Calculated properties

C11b MoSi2 bicrystal with Sn-for-Si substitution at its (112)[1-10] symmetric tilt boundary, 1.22 at/nm² of solute; RPBE (remark: not checked against measurements); segregation energy from the same sort of site in bulk MoSi2 (negative if bound) at the most stable site: -0.87 eV
bare (0001) surface of α-Al2O3, ligand transfer O* + NbCl5 → O-NbCl4* + Cl*, which hands Cl to a top Al atom (originally bonded to 3 O), A = 1.37 nm² per surface cell; transition-state theory on HSE06-D3(BJ)//r2SCAN+rVV10 (remark: not checked against measurements; a higher saddle may lie on the way); log10 of the rate constant (s⁻¹) from the adsorbed state at 150 °C: 11.4; log10 of the rate constant (s⁻¹) from the adsorbed state at 250 °C: 11.7; log10 of the rate constant (s⁻¹) from the adsorbed state at 350 °C: 11.8
Ti(cyclo[CCHCHCHCH])(CH3)2Cp adsorbed on N/Ti-terminated TiN(100); RPBE//rev-vdW-DF2 (remark: the same calculation in rev-vdW-DF2 missed its lab check); energy of formation from Ti(s), CH4(g) and H2(g): 15.02 eV
gas-phase dissociation SiMe(NMe2)3 → Si(NMe2)3 + CH3; B2GP-PLYP-D3(BJ)//ωB97X-D3(BJ) (remark: not checked against measurements); BDE(0 K): 3.86 eV
CH3CH(CH3)OH adsorbed on Rh(111); optB88-vdW//rev-vdW-DF2 (remark: the same calculation in rev-vdW-DF2 missed its lab check on binding energies); Gibbs adsorption energy within the harmonic approximation at 200 °C and 10 Pa: 0.33 eV; Gibbs adsorption energy within the harmonic approximation at 300 °C and 10 Pa: 0.58 eV; Gibbs adsorption energy within the harmonic approximation at 400 °C and 10 Pa: 0.82 eV
H-covered GaP(001)-2×2, reaction H(g) + H* → H2(g) (abstraction by a radical) at a surface P atom, one H on each dimer, 1.18 nm² cell; RPBE//r2SCAN+rVV10 (remark: not checked against measurements); reaction energy ΔE, separated reactants → separated products: -1.32 eV
4H hexagonal NaTaO3, stress-free; HSE06 on r2SCAN+rVV10 geometries (remark: not checked against measurements; the 4H hexagonal cell's phonons weren't tested); total energy referenced to the perovskite polymorph: 586.9 meV per formula unit
amorphous WO3 with 4.1 OH per nm² (a model of tungsten's native oxide), reaction O-H* + MoCl5 → O-MoCl4* + HCl at a full inhibitor layer of butylphosphonic acid (bound by BuPO3H2 + OH* → PC4H10O3* + H2O; 1.4 per nm²), less one molecule per cell,, 1.46 nm² cell; r2SCAN+rVV10 (remark: not checked against measurements; one patch of a glass that a learned potential made); ETS − E(separated reactants): -0.36 eV; activation barrier from the adsorbed state: 0.66 eV; change in transition-state energy on inhibition, inhibited minus uninhibited, most favourable site on each surface: -0.16 eV; ΔEr for forming the adsorbed products from the non-interacting reactants: -0.92 eV; overall reaction energy, separated reactants to separated products: -0.58 eV
monoclinic HfO2 [P21/c, no. 14], manganese dopant on a hafnium site (Mn(Hf)), charge state -2, total spin 5/2, approximate point group C1; r2SCAN on HSE06 geometries; net spin magnetization summed over all Hf sites: 0.05 electrons; net spin magnetization summed over all Mn sites: 4.61 electrons; net spin magnetization summed over all O sites: 0.34 electrons
interstitial H at the (211) twin boundary in θ-CuAl2, 1.36 at/nm² of solute; DFT (PBEsol) (remark: not checked against measurements; may include another fault beside the boundary); segregation energy from the same sort of site in bulk CuAl2 (negative if bound) at the most stable site: -0.11 eV
2H-WSe2, barium dopant on a tungsten site (Ba(W)), growth conditions chosen to minimise the dopant's formation energy, chemical potentials of -4.64 eV (Ba) and -1.56 eV (W) referenced to the elements; r2SCAN+rVV10 with HSE06 band edges (remark: not converged with the cell's size; not checked against measurements); formation energy at the VBM for charge state 0: 7.82 eV
fragmentation of a free CoI molecule into the Co⁻ anion and atomic iodine upon electron capture; B2GP-PLYP-D3(BJ)//ωB97X-D3(BJ) (remark: not checked against measurements; includes a large, rough spin-orbit shift); minimum energy thermochemically required for the reaction at 0 K: 1.97 eV
HF2⁻-mediated Si–O bond scission in the SiO2 model cluster SiF3-OSiH3 in water, 3 extra explicit H2O, [etchant] = 1 M, associative pathway; ωB97M-V/C-PCM//B3LYP-D4 (remark: this method missed its lab check); ΔGRC relative to isolated reactants (T = 25 °C): 28.1 kJ mol⁻¹; relative Gibbs energy of intermediate 1 (adduct, 25 °C, separated reactants = 0): -19.8 kJ mol⁻¹; G(TS2) − G(separated reactants) at 25 °C (TS2: Si–F formation + 2 H transfers): 1.0 kJ mol⁻¹; Gibbs free energy of the second intermediate (adduct) relative to the separated reactants at 25 °C: -21.9 kJ mol⁻¹; Gibbs free energy change for forming the third intermediate (adduct) from the isolated reactants at 25 °C: -37.0 kJ mol⁻¹; Gibbs free energy change at 25 °C on going from the separated reactants to transition state 4 (breaking of the Si-O bond): -12.0 kJ mol⁻¹
the gas-phase dissociative ionization e⁻ + Ir(NMe2) → Ir + NMe2⁺ + 2 e⁻; r2SCAN-D4//ωB97X-D3(BJ) (remark: not checked against measurements; a ground state's spin is unsure; the ion is taken intact, though it has a lower isomer); minimum energy thermochemically required for the reaction at 0 K: 11.55 eV
Mo(110)/amorphous Al2O3/Mo(110) with an excess of 6.2 O atoms nm⁻², Al atom (bonded to 3 O at 1.76 to 1.81 Å and 1 N at 1.87 Å; bonded to the added N; 3.1 Å into the amorphous Al2O3 from the electrode's outer plane) at interstitial N (1.3 Å outside the electrode's outer plane) in a stack; PBEsol ΔSCF on r2SCAN geometries (remark: atoms' shifts narrowly missed their lab check; one small model of the interface; the stack has a lower, rebuilt form; includes a wider rearrangement of the stack; the oxide's binding energies are probably too high); Al 2p CEBE (zero at EF, scale calibrated to one measured line): 74.34 eV
surface reaction CHCC_ads → CH_ads + C2_ads over Cu(111); harmonic transition-state theory on RPBE//rev-vdW-DF2; log10(kf/s⁻¹) at 200 °C: -6.3; log10(kf/s⁻¹) at 300 °C: -2.9; log10(kf/s⁻¹) at 400 °C: -0.6; base-10 logarithm of the per-site reverse rate constant in s⁻¹ at 300 °C and unit coverages: 6.5